First-principles data

Calculations on the (110) surface of TiIrCuAl (space group F-43m) (10.7 Å film) with PBEsol yield a surface energy of 1.95 J m-2.
Calculations on the (11$\bar{2}$0) surface of In$_4$GaTe$_3$Se$_2$ (space group R$\bar{3}$m) (thickness t = 8.4 Å) with SG4 (remark: doubtful: it includes the strain energy of another functional's geometry) yield a surface energy of 0.33 J m-2.
With AM05, we obtain for Ti2Mo3Si4 (space group P21/c) a D(E) averaged from about 0.4 eV below to about 0.4 eV above E$_F$ of 0.702 states/eV per atom.
With optB88-vdW, we obtain for a thin film exposing the (110) face of TiMo$_2$ (≈11 Å thick, Ti → Al substitution at the outermost Ti sites) a calculated bandgap of 0.00 eV.